Ti₂MoGe₆ in C222, (001)-oriented surface, d_slab = 6.7 Å by HSE12 (remark: doubtful: it includes the strain energy of another functional's geometry) → surface energy 1.79 J/m²
Ta3S4 in P63/m, (0001) surface, 6.6 Å film by N12 (remark: doubtful: it includes the strain energy of another functional's geometry) → surface energy 0.97 J/m²
NiTeS2 in R-3m, (11-20) surface, 3.4 Å film by hybrid DFT (HSE06) (remark: doubtful: it includes the strain energy of another functional's geometry) → surface energy 0.23 J/m²
La2WMoC3 in Cm, (010) surface, 6.8 Å film by HISS (remark: doubtful: it includes the strain energy of another functional's geometry) → surface energy 1.69 J/m²
SrLaCuSe₃ in P2₁/m, (010)-oriented surface, d_slab = 4.1 Å by hybrid DFT (HSE06) → surface energy 0.50 J/m²
Co₂NiAl in I-4m2, (100)-oriented surface, d_slab = 3.6 Å by DFT (r2SCAN) (remark: doubtful: it includes the strain energy of another functional's geometry) → surface energy 2.26 J/m²
Y₃Te₂Se in I4/mmm, (100)-oriented surface, d_slab = 8.4 Å by hybrid DFT (HSE06) (remark: doubtful: it includes the strain energy of another functional's geometry) → surface energy 0.78 J/m²
Fe4Ni in R-3m, (10-11) surface, 6.3 Å film by DFT (LDA) (remark: doubtful: it includes the strain energy of another functional's geometry) → surface energy 3.09 J/m²
CdHg₂SeTe₂ in Imm2, (100)-oriented surface, d_slab = 6.8 Å by HISS+SOC (remark: doubtful: it includes the strain energy of another functional's geometry) → surface energy 0.24 J/m²
CdZn₄S₃Te₂ in Imm2, (100)-oriented surface, d_slab = 8.1 Å by PET-OMAD-S+D3(BJ) (machine-learned potential) → surface energy 0.57 J/m²
Zr₃Mn₂Zn in P4/mmm, (101)-oriented surface, d_slab = 6.0 Å by PET-OMat-S (machine-learned potential) → surface energy 1.72 J/m²
W4Mo5 in I4/mmm, (110) surface, 6.7 Å film by DFT (LDA) (remark: doubtful: it includes the strain energy of another functional's geometry) → surface energy 3.46 J/m²
Zr₃Rh₂AuAl₃ in P-62m, (10-10)-oriented surface, d_slab = 6.3 Å by DFT (r2SCAN) → surface energy 2.11 J/m²
Sn₂Ge₃SeTe₄ in Imm2, (010)-oriented surface, d_slab = 12.0 Å by PET-OMat-S (machine-learned potential) → surface energy 0.08 J/m²
HfN in P6₃/mmc, (10-10)-oriented surface, d_slab = 8.1 Å by r2SCAN+D3(BJ) (remark: doubtful: it includes the strain energy of another functional's geometry) → surface energy 2.57 J/m²
Ag2Zn3Ga2 in C2/m, (100) surface, 13.0 Å film by DFT (PBEsol) → surface energy 1.01 J/m²